zinc-blende AlSb(110) deposited on SiO2(100) [P41212] by r2SCAN+rVV10 → shortest distance across 1.71 Å
Ga0.375Al0.625P/GaP heterostructure (substrate: GaAs0.5P0.5(001)) by HSE06 + SOC → electron barrier from the first layer into the second 0.244 eV, hole barrier from the first layer into the second -0.394 eV, theoretical first layer's gap 2.06 eV, theoretical second layer's gap 1.91 eV
cubic SrZrO3(100)/orthorhombic Sr3Sn2O7(100) stack by r2SCAN+rVV10 with HSE06 band edges → valence offset (film less substrate) 0.540 eV, conduction offset (film less substrate) 1.26 eV
SrGaGe [P63/mmc] by r²SCAN → shear modulus 40 GPa, Young's modulus 95 GPa
rutile RuO2(110)/hexagonal CdS(11-20) interface by r2SCAN+rVV10 with HSE06 band edges (remark: this method failed a lab check: a barrier's change between two metals on one substrate) → electron barrier 0.687 eV, hole barrier 1.50 eV [observed: RuO2 on CdS: Schottky barrier for electrons = 0.5 eV]
interface between TiN(001) and BeO(10−10) by r2SCAN+rVV10 → spacing 2.15 Å
tetragonal ZnSiAs2(110) deposited on tetragonal BaHI(001) by r2SCAN+rVV10 → work of separation 0.179 J/m², shortest distance across 3.50 Å, interface dipole -0.0416 eV
TaN(10-10) [P-62m]/palmierite-type Ba3V2O8(0001) interface by r2SCAN+rVV10 with HSE06 band edges (remark: this method failed a lab check: a barrier's change between two metals on one substrate) → electron barrier 0.517 eV, hole barrier 4.83 eV
Fm-3m Ag(111) on P63/mmc Co(0001) by r2SCAN+rVV10 → work of separation 2.73 J/m², shortest distance across 2.54 Å, contact potential -0.551 eV
GaN channel with an Al0.7Sn0.3O1.65 dielectric by r²SCAN (remark: a learned potential made the glass) → insulator density 4.14 g/cm³, insulator's optical permittivity 3.10
Pt3Sr/Al2O3 by r²SCAN (remark: a learned potential made the glass) → work function of the parted electrode 2.42 eV, unrelaxed work of separation 1.79 J/m²
interface between La(111) and CaO(001) by r2SCAN+rVV10 (remark: this method failed a lab check: a work of adhesion's change between two substrates) → work of separation 0.870 J/m², work of adhesion (at most twice the metal's surface energy) 0.875 J/m², contact angle 88.5 degrees